First-principles data

* Fe$_{2}$CoSn (F$\bar{4}$3m, No. 216), In at the Sn position (InSn), on 1 of 8 sublattice sites: r2SCAN+rVV10 energy of substitution 0.31 eV
* Zr$_{6}$N$_{5}$ (C2/m, No. 12), F at the N position (FN) (site 1 of 3), on 1 of 15 sublattice sites: LDA (remark: doubtful: it includes the strain energy of another functional's geometry) energy of substitution 1.10 eV